First-principles data

When a (0001)-oriented trigonal Mg2Ga2S5 surface [#164] (outermost layer S, subsurface Ga, from the bulk band edges) is calculated with HSE06, the ionisation energy is 6.08 eV.